First-principles data

| Formula | Symmetry | Functional | Calculated E_g^dir [eV] |
|---|---|---|---|
| InYB₂N₄ | Cm | HSE06@PBE | 1.879 |